At the rev-vdW-DF2 level, a 3-layer WSe2 nanosheet with AbA–BcB–CbC interlayer registry (sites labeled bottom to top, uppercase for anions and lowercase for cations) (remark: not checked against measurements) shows a distance between neighboring atomic planes at the interface of layers 1 and 2 from the bottom of 3.184 Å and a distance between neighboring atomic planes at the interface of layers 2 and 3 from the bottom of 3.175 Å.

At the r²SCAN on HSE06 geometries level, F on C's site next to P on Si's site in 4H-SiC in P63mc (4H polytype, charge +1, spin 1/2, on the hexagonal site of Si and the quasi-cubic site of C, about C1 symmetry) shows a combined contribution of all carbon atoms to the net spin magnetisation of 0.21 electrons, a combined contribution of all fluorine atoms to the net spin magnetisation of 0.07 electrons, a combined contribution of all phosphorus atoms to the net spin magnetisation of 0.08 electrons and a combined contribution of all silicon atoms to the net spin magnetisation of 0.64 electrons.

At the r2SCAN level, a Ga atom (with a share of the trapped electrons; neighbours O at 1.92, 1.93, 2.00 and 2.15 Å; nearest metal Ga at 2.44 Å; 1.85 Å from the defect) at an O vacancy (charge 0; the missing O was bonded to 3 Ga; nearest metals Ga at 1.5 Å, Ga at 1.8 Å, Ga at 2.1 Å, Ga at 3.2 Å and Ga at 3.5 Å) in amorphous indium-gallium oxide (1:5 In:Ga) (remark: a learned potential made the glass) shows a number of s electrons gained within the atom's sphere on introducing the defect of 0.11.

At the RPBE level, Rh self-diffusion along the coincidence interface of Rh(111) with Ti(0001) (16:13 coincidence cell, rotation angle 13.9°, Ti strained by 1.6% and 1.6%) (remark: the same calculation in r2SCAN missed its lab check; an idealized interface; metastable, as the host can rebuild around the defect) shows an E_f(V_Rh) of 1.30 eV.

According to PBE0-D3(BJ)//ωB97X-D3(BJ), the gas-phase EI fragmentation pathway BrF5 + e⁻ → BrF4 + F⁺ + 2e⁻ (remark: not checked against measurements) has a 0 K thermochemical threshold energy of 19.69 eV.

According to HSE06+rVV10 on r²SCAN+rVV10 geometries, Y adatom on freestanding h-BN monolayer with one missing hexagonal ring (six atoms) (remark: the same calculation in r2SCAN+rVV10 missed its lab check) has a binding energy at the most stable site, relative to the free atom (positive = bound) of 8.31 eV and an energy relative to an adatom on the pristine sheet at its deepest site of -7.79 eV.

According to transition-state theory on RPBE with r²SCAN+rVV10's prefactor, a stepped W(110) surface with a single Rh adatom at a close-packed step (remark: the same calculation in r2SCAN+rVV10 missed its lab check on barriers) has a hop frequency per pathway along the bottom of the step at 25 °C of 22000 s⁻¹, a hop frequency per pathway along the bottom of the step at 100 °C of 940000 s⁻¹, a hop frequency per pathway along the bottom of the step at 250 °C of 6.9e+07 s⁻¹ and a hop frequency per pathway along the bottom of the step at 400 °C of 7.6e+08 s⁻¹.

According to a collision-limit estimate on ωB97M-V//PBE0-D3(BJ), the gas-phase reaction Ti(C5Me5)(OiPr)3 → Ti(C5Me5)(OiPr)2 + OiPr (remark: not checked against measurements) has a log10 of an upper bound on the high-pressure rate constant in s⁻¹ at 200 °C of -18.8, a log10 of an upper bound on the high-pressure rate constant in s⁻¹ at 300 °C of -11.8 and a log10 of an upper bound on the high-pressure rate constant in s⁻¹ at 400 °C of -6.9.

At the B3LYP-D4/C-PCM level, the aqueous oxidation of the Si-Si bond of Si(OSiH3)2(SiH3)-SiH3 (a cluster model of silicon under its native oxide) by peracetic acid (3 additional explicit water molecules, 1 M etchant, stepwise oxidation) (remark: this method missed its lab check) shows an increase in Gibbs energy at 25 °C across the pair of points setting the barrier in ωB97M-V of 78.3 kJ mol⁻¹.

According to HSE06-D3//r²SCAN+rVV10, atomic N adsorbed on a-SiO2 with 4.1 OH nm⁻² (areal density of adsorbates: 0.69 nm⁻²) (remark: the same calculation in r2SCAN+rVV10 missed its lab check; one small patch, and a learned potential made the glass; the surface is metastable, as it has a lower form; a bond of the surface opens) has an E_ads (negative for stable adsorption) of -1.22 eV and an adsorption energy per half N2 molecule consumed, free N2 as reference of 3.68 eV.

At the optB88-vdW//r²SCAN+rVV10 level, the reaction Ru(EtCp)2 → C14H17Ru* + H* (by C-H scission, on the surface's metal atoms; Ru(EtCp)2 = bis(ethylcyclopentadienyl)ruthenium) on Ru(0001) + (2×2)-O_hcp at θ = 1/4 (1.01 nm² supercell) (remark: r2SCAN+rVV10 missed its lab check on barriers; crowded by its periodic images) shows an activation barrier from the adsorbed state of 0.46 eV.

At the PBEsol level, V lattice sites left vacant at random in V3Si in Pm-3n (concentration 8% on the vanadium sublattice, 6.2 per 100 sites overall) shows a D_calc of 5.68 g/cm³ and a volume change relative to the perfect crystal with the same number of lattice sites (uncertainty at least 0.5 percentage points) of -2.0 %.

According to transition-state theory with Eckart tunneling on PW6B95-D3(BJ)//ωB97X-D3(BJ), the gas-phase reaction SiCl3(CH2CH2CH3) + SiH3OH → SiCl2(OSiH3)(CH2CH2CH3) + HCl (second reactant: a molecular model of a lone silanol, in its smallest model; surface modeled: silica) (remark: not checked against measurements; part of the path wasn't followed, so the barrier may be higher) has a log10(k_∞/cm³ molecule⁻¹ s⁻¹) at 100 °C of -24.1, a log10(k_∞/cm³ molecule⁻¹ s⁻¹) at 200 °C of -22.3, a log10(k_∞/cm³ molecule⁻¹ s⁻¹) at 300 °C of -21.1 and a log10(k_∞/cm³ molecule⁻¹ s⁻¹) at 400 °C of -20.2.

According to CCSD(T)//ωB97X-D3(BJ), gas-phase negative ion formation via e⁻ + LaOF → LaF + O⁻ (remark: not checked against measurements) has a 0 K thermochemical threshold energy of 5.95 eV.

At the HSE06-D3(BJ)//r²SCAN+rVV10 level, the reaction O-H* + RuO4 → O-RuO3(OH)* on amorphous Si2N2O with 1.7 NH2, 3.4 OH and 3.4 NH per nm² (1.18 nm² cell) (remark: not checked against measurements; its edge-sharing tetrahedra may be unusually reactive; its electronic state is in doubt; one patch of a glass that a learned potential made; the slab has a lower form) shows an adsorbed-product state energy with respect to the isolated reactants of 0.30 eV.

According to r2SCAN, a defect pair of substitutional Si on the Ga site and a Ga-site vacancy in InGaZnO4 in P2/m (Ga and Zn ordered in rows, charge -2, C1 symmetry, local vibrational mode: the 3rd highest of 4, mostly of atoms other than the defect's Si) (remark: its lab check passed, but had no case like this) has a Δω_harm (²⁸Si→³⁰Si at defect Si) of -2.2 1/cm.